Computed values

PET-OMat-S (machine-learned potential) run on AlGaSnBi₂ (P4₂/mmc) finished: shear modulus (Hill average) = 5.21 GPa, Young's modulus (Hill average) = 15.08 GPa, highest zone-centre vibration of the computed cell = 201.5 cm⁻¹, energy relative to the P4/nmm order = -0.192 meV/atom, Poisson's ratio (Hill average) = 0.447
MACE-MPA-0 (machine-learned potential) run on SrZnGe2O6 (R-3) finished: shear modulus (Hill average) = 47.01 GPa, Young's modulus (Hill average) = 122.9 GPa, elastic constant C11 = 239.5 GPa, elastic constant C12 = 97.74 GPa, elastic constant C13 = 36.02 GPa, elastic constant C33 = 170.4 GPa
MACE-MPA-0 (machine-learned potential) run on Sc₂NiVO₆ (R3) finished: shear modulus (Hill average) = 62.39 GPa, Young's modulus (Hill average) = 167.5 GPa, elastic constant C11 = 291.5 GPa, elastic constant C12 = 164.1 GPa, elastic constant C13 = 119.9 GPa, elastic constant C33 = 228.1 GPa
GGA-PBEsol run on CdHg₅S₂Te₄ (P3m1) finished: shear modulus (Hill average) = 13.88 GPa, Young's modulus (Hill average) = 37.76 GPa, elastic constant C11 = 67.74 GPa, elastic constant C12 = 34.77 GPa, elastic constant C13 = 31.16 GPa, elastic constant C33 = 75.69 GPa
GGA-PBEsol run on Cd₂ZnC₁₀N₄O₈H₁₄Cl₄ (P1̄) finished: shear modulus (Hill average) = 8.25 GPa, Young's modulus (Hill average) = 21.82 GPa, Poisson's ratio (Hill average) = 0.322, longitudinal speed of sound in a polycrystal = 3.637 km/s, transverse speed of sound in a polycrystal = 1.864 km/s
PET-MAD-S 1.6+D3(BJ) (machine-learned potential) run on LaClAt2 (R3m) finished: shear modulus (Hill average) = 10.13 GPa, Young's modulus (Hill average) = 25.79 GPa, elastic constant C11 = 58.88 GPa, elastic constant C12 = 34.96 GPa, elastic constant C13 = 2.50 GPa, elastic constant C33 = 17.66 GPa
optPBE-vdW run on Mg₂InSbO₆ (R3) finished: shear modulus (Hill average) = 78.01 GPa, Young's modulus (Hill average) = 198.9 GPa, elastic constant C11 = 265.4 GPa, elastic constant C12 = 107.2 GPa, elastic constant C13 = 86.44 GPa
SevenNet-l3i5 (machine-learned potential) run on La₃TaSe₇ (Cmcm) finished: shear modulus (Hill average) = 15.17 GPa, Young's modulus (Hill average) = 40.30 GPa, Poisson's ratio (Hill average) = 0.329, longitudinal speed of sound in a polycrystal = 3.121 km/s, transverse speed of sound in a polycrystal = 1.577 km/s, elastic Debye temperature = 172.4 K
PET-OMat-S (machine-learned potential) run on AlIr₂Cu₂₁ (P2/m) finished: shear modulus (Hill average) = 49.57 GPa, Young's modulus (Hill average) = 134.3 GPa, Poisson's ratio (Hill average) = 0.354, longitudinal speed of sound in a polycrystal = 4.707 km/s, transverse speed of sound in a polycrystal = 2.236 km/s, elastic Debye temperature = 325.5 K
PET-MAD-S 1.6 (machine-learned potential) run on Cd2Hg2S3Se (Pm) finished: shear modulus (Hill average) = 13.51 GPa, Young's modulus (Hill average) = 37.44 GPa, Poisson's ratio (Hill average) = 0.385, longitudinal speed of sound in a polycrystal = 3.405 km/s, transverse speed of sound in a polycrystal = 1.470 km/s, elastic Debye temperature = 165.7 K
MACE-MPA-0 (machine-learned potential) run on PtCu₃Al (Imm2) finished: shear modulus (Hill average) = 54.43 GPa, Young's modulus (Hill average) = 145.6 GPa, Poisson's ratio (Hill average) = 0.338, longitudinal speed of sound in a polycrystal = 4.615 km/s, transverse speed of sound in a polycrystal = 2.285 km/s, elastic Debye temperature = 323.5 K
r2SCAN+rVV10 run on ZrHfSnS₆ (P3m1), keeping the ZrHfSnSe₆ lattice finished: shear modulus (Hill average) = 15.74 GPa, Young's modulus (Hill average) = 35.30 GPa, elastic constant C11 = 105.3 GPa, elastic constant C12 = 16.34 GPa, elastic constant C13 = -1.77 GPa
PET-OMat-S (machine-learned potential) run on Nb₃V₃RhGa (R3) finished: shear modulus (Hill average) = 66.84 GPa, Young's modulus (Hill average) = 177.8 GPa, elastic constant C11 = 260.4 GPa, elastic constant C12 = 129.7 GPa, elastic constant C13 = 133.5 GPa, elastic constant C33 = 253.5 GPa
SevenNet-0+D3(BJ) (machine-learned potential) run on NaAlSiO₄ (I4̄), keeping the AgAlSiO₄ lattice finished: shear modulus (Hill average) = 33.32 GPa, Young's modulus (Hill average) = 82.95 GPa, elastic constant C11 = 101.0 GPa, elastic constant C12 = 19.67 GPa, elastic constant C13 = 40.26 GPa, elastic constant C33 = 84.95 GPa [experiment: unstrained NaAlSiO4 (nepheline, P63): shear modulus 31.2 GPa (natural mineral, Vishnevya Mts), Young's modulus 77.4 GPa (natural mineral, Vishnevya Mts)]
PET-OMat-S (machine-learned potential) run on SrSn₅Te₆ (C2/m) finished: shear modulus (Hill average) = 18.82 GPa, Young's modulus (Hill average) = 48.15 GPa, Poisson's ratio (Hill average) = 0.279, longitudinal speed of sound in a polycrystal = 3.231 km/s, transverse speed of sound in a polycrystal = 1.789 km/s, elastic Debye temperature = 183.1 K
PET-MAD-S 1.6 (machine-learned potential) run on SrPbMgH₆ (P3m1), keeping the BaSrMgH₆ lattice finished: shear modulus (Hill average) = 11.18 GPa, Young's modulus (Hill average) = 29.08 GPa, elastic constant C11 = 48.99 GPa, elastic constant C12 = 18.52 GPa, elastic constant C13 = 10.11 GPa, elastic constant C33 = 44.53 GPa
PET-OMat-S (machine-learned potential) run on Ni₃In₂Te₂ (C2/m) finished: shear modulus (Hill average) = 30.00 GPa, Young's modulus (Hill average) = 79.27 GPa, Poisson's ratio (Hill average) = 0.321, longitudinal speed of sound in a polycrystal = 3.788 km/s, transverse speed of sound in a polycrystal = 1.944 km/s, elastic Debye temperature = 239.8 K
PET-MAD-S 1.6 (machine-learned potential) run on Zr₂GeP₃ (P4̄m2) finished: shear modulus (Hill average) = 64.63 GPa, Young's modulus (Hill average) = 162.8 GPa, elastic constant C11 = 191.4 GPa, elastic constant C12 = 56.87 GPa, elastic constant C13 = 71.40 GPa, elastic constant C33 = 242.5 GPa
PET-OMat-S (machine-learned potential) run on Zr₈Ir₅RhPd₂ (Cm) finished: shear modulus (Hill average) = 48.86 GPa, Young's modulus (Hill average) = 133.2 GPa, Poisson's ratio (Hill average) = 0.363, longitudinal speed of sound in a polycrystal = 4.528 km/s, transverse speed of sound in a polycrystal = 2.097 km/s, elastic Debye temperature = 264.7 K
MACE-MPA-0 (machine-learned potential) run on SrCaSe4 (C2/m) finished: shear modulus (Hill average) = 9.52 GPa, Young's modulus (Hill average) = 25.92 GPa, Poisson's ratio (Hill average) = 0.362, longitudinal speed of sound in a polycrystal = 3.248 km/s, transverse speed of sound in a polycrystal = 1.510 km/s, elastic Debye temperature = 164.0 K
GGA-PBEsol run on ordered CdSe₀.₅Te₀.₅ (P3m1) finished: shear modulus (Hill average) = 13.91 GPa, Young's modulus (Hill average) = 37.86 GPa, elastic constant C11 = 64.88 GPa, elastic constant C12 = 38.07 GPa, elastic constant C13 = 31.97 GPa
r²SCAN run on MnFeHfGe₂ (I4̄m2) (remark: doubtful) finished: shear modulus (Hill average) = 56.98 GPa, Young's modulus (Hill average) = 149.3 GPa, elastic constant C11 = 172.9 GPa, elastic constant C12 = 134.1 GPa, elastic constant C13 = 87.27 GPa, elastic constant C33 = 216.3 GPa
PET-OMat-S (machine-learned potential) run on Zr₂Nb₂Si₃ (C2/m) finished: shear modulus (Hill average) = 59.78 GPa, Young's modulus (Hill average) = 156.0 GPa, Poisson's ratio (Hill average) = 0.304, longitudinal speed of sound in a polycrystal = 5.999 km/s, transverse speed of sound in a polycrystal = 3.181 km/s, elastic Debye temperature = 402.6 K
PET-MAD-S 1.6 (machine-learned potential) run on Ir₃Pd₅ (Cmmm) finished: shear modulus (Hill average) = 93.85 GPa, Young's modulus (Hill average) = 247.7 GPa, energy relative to the P4/mmm structure = 12.35 meV/atom, Poisson's ratio (Hill average) = 0.320, longitudinal speed of sound in a polycrystal = 4.731 km/s, transverse speed of sound in a polycrystal = 2.437 km/s